Computed values

At the HSEsol level, AlCl₃ (aluminum chloride) [C2/m] shows a calculated Eg (direct) of 6.91 eV.